Simulation summary

Formula	Space group	System	Theory	Remark	Result	lab value
NiIrMo	#11	-	SOGGA	doubtful: it includes the strain energy of another functional's geometry	formation enthalpy -0.2 eV per atom	-
C16H12N8O2	#2	-	r2SCAN+D3(BJ)	without LO-TO splitting	highest phonon wavenumber at q = 0 (without LO–TO splitting) 3222 cm⁻¹	-
ZrMoWO8	Cm	-	DFT-LDA	-	calculated Eg 2.7 eV	-
Bi2Sr3S6	#166	-	r2SCAN+D3(BJ)	-	formation enthalpy -1.6 eV per atom	-
PbSiN2	#122	in the unit cell of CaSiN2	HSE06 hybrid DFT	-	calculated lowest direct bandgap 1.613 eV	-
C4H6N2S3	#14	-	rVV10	-	conduction-band effective mass 2.92 m_e	-
GaAl5NP3As2	#6	-	HSE06 hybrid DFT	-	calculated lowest direct bandgap 0.864 eV	-
Rb2SCl4Br2	#139	-	DFT (PBEsol)	-	V/N 28 Å³ per atom	-
BiInS	#12	-	MS1	-	conduction-band effective mass 0.12 m_e	-
AlAg5Co	#107	-	EAM (force field)	-	lowest ω_opt(Γ) (< 0 if imaginary) 48.14 cm⁻¹	-
Fe2RuBi3O9	#12	-	HSE06 hybrid DFT	-	calculated Eg 0.0 eV	-
Au6Ni5	Immm	-	r2SCAN meta-GGA	-	density of states within about 0.4 eV of the Fermi energy 0.986 states/eV per atom; spin polarization P close to the Fermi level -61.89 %; maximum site-projected spin moment 0.662 μ_B	-
Al7P2BiSb4	R3m	-	r2SCAN meta-GGA	-	formation enthalpy -0.3 eV per atom	-
Pd2PtFe	#156	-	SevenNet-l3i5 (machine-learned potential)	-	V/N 15 Å³ per atom	-
In4CdP4S	#160	ε_biax = -1% in the (0001) plane	HSE06 hybrid DFT	-	length of lattice vector a 4.127 angstrom; cell parameter along the c axis 51.48 angstrom; crystallographic density Dx 4.774 g/cm3; mean distance to the closest neighbouring atom 2.522 angstrom; min. In–1NN distance 2.499 angstrom; d_max from In to its first coordination shell 2.571 angstrom	-
MnGa4CuSe8	#160	-	DFT (PBEsol)	-	length of lattice vector a 7.476 angstrom; cell parameter along the c axis 18.19 angstrom; crystallographic density Dx 5.823 g/cm3; mean distance to the closest neighbouring atom 2.446 angstrom; min. Se–1NN distance 2.377 angstrom; d_max from Se to its first coordination shell 2.641 angstrom	-
Bi2Ba5OTe	#123	-	HSE06 hybrid DFT	-	V/N 39 Å³ per atom	-
CH2ClI	Pna21	-1% biaxial strain in the (001) plane	HSE06+D3(BJ)	-	calculated Eg 4.6 eV	-
Lu3SiN	#63	-	DFT (PBEsol)	-	crystallographic density Dx 10.23 g/cm3; mean distance to the closest neighbouring atom 2.439 angstrom; length of lattice vector a 3.504 angstrom; length of lattice vector b 11.72 angstrom; cell parameter along the c axis 8.960 angstrom; average distance from the Lu site to its 2 nearest neighbors 2.344 angstrom	-
Cu7Cr	#225	-	HISS	-	density of states within about 0.2 eV of the Fermi energy 0.238 states/eV per atom; spin polarization P close to the Fermi level -32.87 %; maximum site-projected spin moment 4.002 μ_B	-
V3Co2Pt	P4/mmm	-	DFT (PBEsol)	-	density of states within about 0.2 eV of the Fermi energy 1.091 states/eV per atom; C11 460.7 GPa; C12 129.7 GPa; C13 183.3 GPa; C44 133.6 GPa	-
U2NBiSe2	#115	-	DFT (PBEsol)	-	crystallographic density Dx 11.44 g/cm3; mean distance to the closest neighbouring atom 2.779 angstrom; length of lattice vector a 3.854 angstrom; cell parameter along the c axis 8.378 angstrom; average distance from the Se site to its 4 nearest neighbors 2.806 angstrom	-
Kr	Fm-3m	at 2 GPa	DFT-LDA	-	median photon energy of the optical transitions 12.06 eV	-
CoNi2Ge4	R-3m	-	PET-OMat-S (machine-learned potential)	without LO-TO splitting	highest phonon wavenumber at q = 0 (without LO–TO splitting) 278 cm⁻¹	-
Au2SrGeS2Se2	#5	-	HSE12s	doubtful: the cells may differ in a second way, such as a distortion that only some of them made, so their differences needn't come from the stated change	calculated Eg 1.9 eV	-
YNaK2Cl6	#148	ε_biax = -1.5% in the (0001) plane	GLLB-SC	-	calculated Eg 9.2 eV	-
Ni2FeB	#62	ε_biax = +0.5% in the (001) plane	DFT (PBEsol)	-	density of states within about 0.4 eV of the Fermi energy 0.794 states/eV per atom; spin polarization P close to the Fermi level -48.79 %; maximum site-projected spin moment 2.290 μ_B; E_strain 0.502 meV atom⁻¹; ⟨σ∥⟩ (tension positive) 1.824 GPa	-
chalcopyrite AlAgTe2	-	(100) biaxial strain, ε∥ = +3%, ε⊥ = 0	HSEsol	-	calculated lowest direct bandgap 1.756 eV	unstrained AlAgTe2 (chalcopyrite, I-42d): band gap 2.27 eV (300 K)
Sc4ZrFe5	P4/mmm	at 6 GPa	r2SCAN+rVV10	doubtful	density of states within about 0.2 eV of the Fermi energy 1.104 states/eV per atom; spin polarization P close to the Fermi level -53.95 %; maximum site-projected spin moment 2.421 μ_B	-
Ni2WMoTi4	#123	-	SevenNet-l3i5 (machine-learned potential)	-	lowest ω_opt(Γ) (< 0 if imaginary) -35.35 cm⁻¹	-
SrIn2S4	I422	-	DFT-LDA	-	elastic-constant Debye temperature TD 260.9 K	-
Ir4MnV3	#65	-	DFT (PBEsol)	-	formation enthalpy -0.5 eV per atom	-